compound & case & theory & remark & ΔBE(Zn 2p3/2) vs. the substrate peak [eV] & Zn 2p3/2 CLS in the initial-state approximation, relative to the substrate peak [eV] \\
\hline
hydroxyl-terminated wurtzite ZnO(0001) with bridging OH at a surface density of 5.6 nm⁻² & surface Zn atom (bonded to 4 O; 1.2 Å below the adsorbate-free surface's top heavy atom; one of 4 alike) beside reacted Si2Cl6 (split into Cl5Si2 (on O) and Cl (on Zn)), coverage 0.92 per nm² & r²SCAN ΔSCF on r²SCAN+rVV10 geometries & its lab check passed, but had no case like this; the slab has an unscreened polarization field; the slab's own field lowers the top's lines by roughly 0.2 eV against the substrate's; other products may be lower & 0.38 & 0.22 \\